Computed values

r2SCAN+U gives V2Mo2O11 (space group Pnma) (element: O) an energy of a vacancy of O in a face of 1.66 eV.
r2SCAN+U gives ordered Ba0.25Ca0.75TiO3 (space group P4/mmm) (element: O) an energy of a vacancy of O in a face of 4.90 eV.
r2SCAN meta-GGA gives TaVO5 (space group Pnma) an energy of a vacancy of O in a face of 3.61 eV.
r2SCAN meta-GGA predicts that cubic potassium tantalate has an energy of a vacancy of O in a face of 6.58 eV.
r2SCAN meta-GGA predicts that SrSiTeO6 (space group P312) (element: O, face: (0 0 1)) has an energy of a vacancy of O in a face of 1.77 eV.
r2SCAN+U gives Ruddlesden–Popper Ca3Mn2O7 (space group Cmc21) an energy of a vacancy of O in a face of 2.77 eV.
r2SCAN+U predicts that Na3MoO4 (space group Pmn21) has an energy of a vacancy of O in a face of 4.43 eV.
r2SCAN+U with 5 eV on Ti predicts that ordered SrHf0.125Ti0.875O3 (space group I4mm) (element: O, u: Ti 5) has an energy of a vacancy of O in a face of 4.25 eV.
r2SCAN+U predicts that copper metavanadate (CuV2O6) (space group P-1) has an energy of a vacancy of O in a face of 2.35 eV.
r2SCAN meta-GGA predicts that CaLaGa3O7 (space group P21) (element: O, face: (1 0 0)) has an energy of a vacancy of O in a face of 3.00 eV.
r2SCAN+U gives SrBiVO5 (space group Pbca) (element: O, face: (0 1 0)) an energy of a vacancy of O in a face of 4.77 eV.
r2SCAN+U gives HfV2O6 (space group C2/m) an energy of a vacancy of O in a face of 4.71 eV.